First-principles data

## NbS2, Se substituting for S in a sheet, 1 in 24
r2SCAN results
unit-cell parameter a: 3.414 angstrom
thickness d from the bottommost to the topmost atom: 3.402 angstrom
⟨dNN⟩ (dopant site, 3-fold coordination): 2.573 angstrom
relative variation of the area per atom: 1.147 %

## hexagonal intermetallic MgLaCu2(10-10) surface (P63/mmc), t_film = 11.9 Å
SevenNet-0 (machine-learned potential) results
γ_surf: 1.01 J m-2

## orthorhombic ordered Cd0.6Hg0.4S (Imm2)
HSE06 results
calculated band gap: 1.29 eV

## Zn3CdAs4O14 (P1)
LDA results
calculated band gap: 1.96 eV

## orthorhombic Ga2Se3 (Imm2), neutral Se interstitial, 45-atom cell, Se-rich
PET-OMat-S (machine-learned potential) results
formation energy: 1.34 eV

## tetragonal intermetallic Mg2MnAu9 (P4/mmm), neutral N in an interstitial position, 24-atom supercell
r2SCAN results
density of states within about 0.4 eV of the Fermi energy: 0.297 states/eV per atom
spin polarization ratio near the Fermi energy: -10.27 %
net spin magnetisation per cell: 9.223 Bohr magnetons
largest on-site spin moment: 4.433 Bohr magnetons

## orthorhombic intermetallic SrCaAuAl(110) surface (Amm2), t_film = 9.4 Å
PBEsol results
calculated band gap: 0.00 eV

## monoclinic ordered Mg0.4Hg0.6Te0.3S0.5Se0.2 (C2)
HSE06 results
mixing energy relative to Mg2Hg3S4Se and Mg2Hg3Te4Se in the I-4m2 structure: 27.85 meV atom⁻¹